Calculated properties

formula, case, functional, remark, result
dipolar dissociation (DD) channel e⁻ + SbO2F → F⁻ + [SbO2]⁺ + e⁻ (gas phase), -, B2GP-PLYP-D3(BJ)//ωB97X-D3(BJ), not checked against measurements; a ground state's spin is unsure, thermochemical threshold E_th(0 K) 10.65 eV
low-density non-crystalline InGaZnO4 (mass density 4.75 g/cm³), "O atom (neighbours Zn at 2.08 Å (which has 4 O), In at 2.18 Å (6 O), In at 2.19 Å (5 O), In at 2.27 Å (5 O)), defect-free quenched configuration #3, spectral broadening 1 eV, measured ZnO peak used as the energy calibration standard", LAK with a full core hole on r2SCAN geometries, not checked against measurements; a learned potential made the glass, "σ_peak (O K-edge absorption, 1st of 2 peaks) 1.15 Mb; O K-edge XANES peak height (absolute cross section, 2nd of 2 peaks) 0.65 Mb"